crystal & symmetry & case & functional & result \\
\hline
ordered Zr₀.₅Ti₀.₅Si & Pmmm & at 2 gigapascals & PET-OMat-S (machine-learned potential) & atomic volume 16 Å³/atom \\
NbSi₄TiZr₂ & Pmmm & - & WC & N(E) within ~0.2 eV of EF 0.500 states/eV per atom \\